Q: What does TASK on r2SCAN geometries give for InN:Ge (P63mc, [Ge] = 2.0×10²¹ cm⁻³, 6.25% of In sites) (periodic charge-neutral doping, pristine r2SCAN lattice constants, SOC not included) (remark: not checked against measurements)?
A: The Fermi level relative to the conduction band minimum in the rigid-band model of the undoped host with the same number of electrons is 2.061 eV and the density of states at E$_{F}$ with the host bands unperturbed and E$_{F}$ shifted to give the same electron concentration is 2.7e+21 per eV per cm³.

Q: What does LAK on r2SCAN geometries give for InGaZnO$_{4}$ (space group R3m) doped with 1.4×10²¹ cm⁻³ Tl on 11.1% of the Zn sites (Ga and Zn ordered into separate layers, periodic impurities in the neutral charge state, lattice vectors from r2SCAN before doping, SOC off) (remark: not checked against measurements)?
A: The Fermi level relative to the conduction band minimum in the rigid-band model of the undoped host with the same number of electrons is 1.309 eV and the density of states at E$_{F}$ with the host bands unperturbed and E$_{F}$ shifted to give the same electron concentration is 2.1e+21 per eV per cm³.